DFT results

Task: estimate the DFT (PBEsol) result for Mg<sub>2</sub>ZnS<sub>2</sub>Se [Cmc2<sub>1</sub>, No. 36].
Answer: hole effective mass (harmonic mean over directions) 0.579 m0, G<sub>VRH</sub> 20.11 GPa, isotropic Young's modulus in the Voigt–Reuss–Hill (VRH) scheme 54.30 GPa, Poisson's ratio (Voigt–Reuss–Hill average) 0.350, polycrystalline longitudinal elastic wave velocity v<sub>l</sub> 5.252 km/s and transverse acoustic velocity v<sub>T</sub> in polycrystalline form 2.523 km/s

Q: What does r2SCAN meta-GGA give for LiLa<sub>2</sub>TaO<sub>6</sub> [R-3, No. 148]?
A: The hole effective mass (harmonic mean over directions) is 1.400 m0.

Task: estimate the DFT (PBEsol) result for CuI<sub>2</sub>Br [P2<sub>1</sub>/m, No. 11].
Answer: hole effective mass (harmonic mean over directions) 1.224 m0, G<sub>VRH</sub> 9.62 GPa, isotropic Young's modulus in the Voigt–Reuss–Hill (VRH) scheme 24.33 GPa, Poisson's ratio (Voigt–Reuss–Hill average) 0.264 and polycrystalline longitudinal elastic wave velocity v<sub>l</sub> 2.374 km/s

Task: estimate the vdW-DF3-opt1 result for SrPbZr<sub>3</sub>O<sub>8</sub> [Cm, No. 8] (remark: doubtful).
Answer: hole effective mass (harmonic mean over directions) 1.356 m0

Q: What does HSE06 hybrid DFT give for NaLiCaMgBr<sub>6</sub> [R3, No. 146]?
A: The hole effective mass (harmonic mean over directions) is 0.991 m0 and the mixing enthalpy with respect to R3 Li<sub>2</sub>CaMgBr<sub>6</sub> and R3 Na<sub>2</sub>CaMgBr<sub>6</sub> is 6.816 meV per atom.

Task: estimate the N12 result for Pb<sub>3</sub>CdS<sub>2</sub>Se<sub>2</sub> [R-3m, No. 166].
Answer: hole effective mass (harmonic mean over directions) 0.353 m0

Q: What does rVV10 give for CaS2O6 [R3] (remark: doubtful)?
A: The hole effective mass (harmonic mean over directions) is 1.986 m0.

Q: What does EV93 give for CsLiCu<sub>2</sub>Br<sub>4</sub> [I222, No. 23]?
A: The hole effective mass (harmonic mean over directions) is 2.119 m0.

Task: estimate the HISS+SOC result for In<sub>3</sub>GaSbAs<sub>3</sub> [Pm, No. 6].
Answer: hole effective mass (harmonic mean over directions) 0.119 m0

Task: estimate the r2SCAN meta-GGA result for rocksalt magnesium telluride.
Answer: hole effective mass (harmonic mean over directions) 0.336 m0, G<sub>VRH</sub> 34.00 GPa, isotropic Young's modulus in the Voigt–Reuss–Hill (VRH) scheme 83.17 GPa, stiffness matrix element C11 94.94 GPa, stiffness matrix element C12 27.62 GPa and stiffness matrix element C44 34.23 GPa

Q: What does r2SCAN meta-GGA give for Sr<sub>4</sub>SbTe<sub>2</sub>Cl [I4/mmm, No. 139]?
A: The hole effective mass (harmonic mean over directions) is 0.493 m0.

Q: What does DFT (PBEsol) give for Ca<sub>4</sub>H<sub>7</sub>F [P-43m, No. 215]?
A: The hole effective mass (harmonic mean over directions) is 0.320 m0, the G<sub>VRH</sub> is 34.12 GPa, the isotropic Young's modulus in the Voigt–Reuss–Hill (VRH) scheme is 83.57 GPa, the highest zone-center phonon frequency of the computed cell is 1066 1/cm, the median of the energy distribution of optical transitions is 5.945 eV and the mixing enthalpy with respect to Fm-3m CaF<sub>2</sub> and Fm-3m CaH<sub>2</sub> is -0.790 meV per atom.

Q: What does DFT (PBEsol) give for zirconium diselenide [Pca2<sub>1</sub>, No. 29]?
A: The hole effective mass (harmonic mean over directions) is 0.267 m0.

Q: What does BLYP give for Cu<sub>2</sub>ZnBr<sub>4</sub> [P-42m, No. 111]?
A: The hole effective mass (harmonic mean over directions) is 1.331 m0, the G<sub>VRH</sub> is 9.42 GPa, the isotropic Young's modulus in the Voigt–Reuss–Hill (VRH) scheme is 25.08 GPa, the stiffness matrix element C11 is 31.87 GPa, the stiffness matrix element C12 is 19.05 GPa and the stiffness matrix element C13 is 22.45 GPa.

Task: estimate the r2SCAN meta-GGA result for Ba2SrIn2As3P [Cm].
Answer: hole effective mass (harmonic mean over directions) 0.567 m0 and mixing enthalpy with respect to C2/m Ba<sub>2</sub>SrIn<sub>2</sub>As<sub>4</sub> and C2/m Ba<sub>2</sub>SrIn<sub>2</sub>P<sub>4</sub> 5.781 meV per atom

Task: estimate the rVV10 result for a 2D form of In<sub>2</sub>Ga<sub>4</sub>Te<sub>3</sub>S<sub>3</sub> [Cm, No. 8] (1 monolayer).
Answer: hole effective mass (harmonic mean over directions) 0.260 m0

Task: estimate the DFT (PBEsol) result for AlIn<sub>2</sub>As<sub>3</sub> [Cmc2<sub>1</sub>, No. 36].
Answer: hole effective mass (harmonic mean over directions) 0.088 m0, G<sub>VRH</sub> 29.82 GPa, isotropic Young's modulus in the Voigt–Reuss–Hill (VRH) scheme 76.93 GPa, mixing enthalpy with respect to P63mc InAs and P63mc AlAs 0.005 meV per atom, Poisson's ratio (Voigt–Reuss–Hill average) 0.290 and H<sub>V</sub> (empirical estimate) 4.502 GPa

Q: What does DFT (PBEsol) give for ScGaO<sub>3</sub> [P6<sub>3</sub>cm, No. 185]?
A: The hole effective mass (harmonic mean over directions) is 2.142 m0.

Task: estimate the rev-vdW-DF2 result for a 2D form of ScSCl [Pmmn, No. 59] (3L).
Answer: hole effective mass (harmonic mean over directions) 0.447 m0

Task: estimate the LDA (VWN) result for LaH<sub>2</sub>I [P-3m1, No. 164].
Answer: hole effective mass (harmonic mean over directions) 1.130 m0

Q: What does r2SCAN meta-GGA give for YCuHf2N4 [Cmcm]?
A: The hole effective mass (harmonic mean over directions) is 0.589 m0, the G<sub>VRH</sub> is 130.7 GPa, the isotropic Young's modulus in the Voigt–Reuss–Hill (VRH) scheme is 325.4 GPa, the Poisson's ratio (Voigt–Reuss–Hill average) is 0.245, the polycrystalline longitudinal elastic wave velocity v<sub>l</sub> is 6.289 km/s and the transverse acoustic velocity v<sub>T</sub> in polycrystalline form is 3.657 km/s.

Task: estimate the r2SCAN meta-GGA result for B4P3As [I-42m].
Answer: hole effective mass (harmonic mean over directions) 0.260 m0

Q: What does r²SCAN+D3(BJ) give for LaLu<sub>2</sub>AlO<sub>6</sub> [Pmn2<sub>1</sub>, No. 31]?
A: The hole effective mass (harmonic mean over directions) is 1.413 m0.

Task: estimate the r²SCAN+rVV10 result for CoFCl [P21/m] (remark: doubtful).
Answer: hole effective mass (harmonic mean over directions) 7.380 m0